adsorbed SiICH₃ on Si-terminated tetragonal MoSi₂(112) by rev-vdW-DF2 => d_min(Si_ads-Si_surf) 2.28 Å, shortest Si–Mo bond length between adsorbate and surface 2.57 Å, C–H bond length in the adsorbate 1.10 Å, C–Si bond length in the adsorbate 1.88 Å, Si–I bond length in the adsorbate 2.53 Å
SiBrCH₃ adsorbed on C49 TiSi₂(021) with Si termination (a < c < b setting) by rev-vdW-DF2 (remark: some starts fell apart, so it may be short-lived) => d_min(Si_ads-Si_surf) 2.40 Å, C–H bond length in the adsorbate 1.10 Å, C–Si bond length in the adsorbate 1.88 Å, Si–Br bond length in the adsorbate 2.30 Å